First-principles data

Task: estimate the PBEsol on r2SCAN+rVV10 geometries result for rutile-structured TiO2 with 2 aluminum substituted for titanium and 1 missing oxygen atom per 8 formula units (lowest-energy config. found, fully strained (101) epi film on RuO2, SG P1, ideal rutile a, b, c axes) (remark: this method missed its lab check).
Answer: ion-clamped dielectric constant in the a direction 5.67, high-frequency dielectric constant along b 5.56 and c-axis electronic dielectric constant 6.53

Q: What does PBEsol on r2SCAN+rVV10 geometries give for rutile-structured TiO2 with 2 gadolinium substituted for titanium and 1 missing oxygen atom per 12 formula units (energetically most favorable arrangement found, stress-free (P1), referred to the ideal rutile cell with a ≤ b) (remark: this method missed its lab check; the rutile cell is partly reconstructed; the rutile cell can't hold a distortion that may lower it)?
A: The ion-clamped dielectric constant in the a direction is 5.89, the high-frequency dielectric constant along b is 5.87 and the c-axis electronic dielectric constant is 6.54.